Simulation summary

We ran LAK ΔSCF on r2SCAN geometries on an O atom (bonded to 3 Al at 1.77 to 1.92 Å; 2.7 Å from the defect's centre; 3.8 Å into the amorphous Al2O3 from the electrode's outer plane) at H on O's site (1.8 Å into the amorphous Al2O3 from the electrode's outer plane) in a stack of sandwich of non-crystalline Al2O3 between TiN(001) slabs (oxygen content raised by 5.2 atoms per nm²) (remark: atoms' shifts narrowly missed their lab check; one small model of the interface; the stack has a lower, rebuilt form) and found that its O 1s CLS vs. the same atom with the defect absent is 0.14 eV. When an O atom (neighbours In at 2.10 Å (which has 5 O), In at 2.13 Å (5 O), In at 2.14 Å (5 O), Zn at 2.41 Å (5 O); 2.88 Å from the defect) at an O vacancy holding one H (charge +1; as H on metal; the missing O was bonded to 4 In; nearest metals In at 2.0 Å, In at 2.2 Å, In at 2.8 Å, In at 3.0 Å and In at 3.6 Å) in amorphous In-Zn-O with In:Zn = 5:1 is calculated with LAK ΔSCF on r2SCAN geometries (remark: not checked against measurements; a learned potential made the glass; without the cell's charged background, about 0.2 eV higher per unit of positive charge), the O 1s core-level shift (CLS) from the mean O binding energy in the pristine film is 0.14 eV. When Sb_Al in α-alumina (charge 0, atom: O with 3 Al at 1.86 to 1.98 Å and 1 Sb at 2.25 Å, 2.2 Å from the defect) is calculated with r2SCAN ΔSCF (remark: such values missed their lab check), the O 1s core-level shift (CLS) referenced to the ideal bulk crystal is -0.30 eV, the initial-state contribution to the O 1s core-level shift relative to the perfect crystal is 0.17 eV and the core-hole screening component of the oxygen 1s XPS chemical shift vs. the defect-free crystal is -0.47 eV. When an O atom (bonded to 2 Si at 1.60 to 1.64 Å with an angle of 152°; 3.3 Å from the defect's centre; 1.0 Å into the amorphous SiO2 from the Si/SiO2 interface at the channel's upper face) at a Si dangling bond (backed by three Si) (charge 0; spin moment 1 μB; 0.7 Å into the Si from the Si/SiO2 interface at the channel's upper face) in a stack of Si(001)-supported HfO2/SiO2 containing Al dopants is calculated with HSE06 ΔSCF (remark: atoms' shifts narrowly missed their lab check; one small model of the interface; the mean of any spin-split line), the O 1s CLS vs. the average BE in the interior of the defect-free a-SiO2 layer atop the channel is -0.70 eV. We ran r2SCAN ΔSCF on an O atom (bonded to 1 Ti at 1.96 Å and 2 Hf at 2.09 to 2.24 Å; 2.3 Å from the defect's centre; 2.1 Å into the amorphous HfO2 from the electrode's outer plane) at an O vacancy (2.1 Å into the amorphous HfO2 from the electrode's outer plane) in a stack of sandwich of non-crystalline HfO2 between TiN(001) slabs (oxygen content raised by 5.2 atoms per nm²) (remark: atoms' shifts narrowly missed their lab check; one small model of the interface; the stack has a lower, rebuilt form; the shift's zero is unsure by a few tenths of an eV) and found that its O 1s core-level shift relative to the mean binding energy 3 to 5.5 Å from the metal in defect-free amorphous HfO2 is 0.53 eV. We ran HSE06 ΔSCF on r2SCAN geometries on a hydroxyl's O at an O vacancy holding two H (charge +2) in amorphous mixed oxide of indium, gallium and zinc in the atomic proportions 2:1:1 (remark: a learned potential made the glass; without the cell's charged background, about 0.2 eV higher per unit of positive charge; some sites include a lasting rearrangement of the glass) and found that its O 1s core-level shift (CLS) averaged over 7 sites and referenced to the mean O binding energy in the defect-free film is 1.71 eV, its lowest O 1s core-level shift among 7 sites, relative to the mean O 1s binding energy of the defect-free film is 1.20 eV and its O 1s core-level shift (CLS) from the mean O 1s BE of the defect-free film, maximum across 7 sites is 2.13 eV. We ran PBEsol ΔSCF on r2SCAN+rVV10 geometries on an O atom (bonded to H and C, and to Ru of the surface; donating an H bond to O) of intact adsorbed acetylacetone (enol) on clean Ru(0001) (θ = 0.99 nm⁻²) (remark: not checked against measurements) and found that its core-level O 1s binding-energy shift (relative to O bonded to H and C in gaseous Hacac, after adding the adsorbate-free surface's work function) is -0.85 eV. We ran PBEsol ΔSCF on r2SCAN+rVV10 geometries on an O atom (bonded to 3 Rh of the surface) of reacted N2O (split into N2 (on Rh) and O (on Rh)) on clean Rh(111) (θ = 1.01 nm⁻²) (remark: not checked against measurements; other products may be lower) and found that its ΔE_B(O 1s) relative to N-bonded O in N2O gas with the surface's pre-adsorption work function added is -6.38 eV.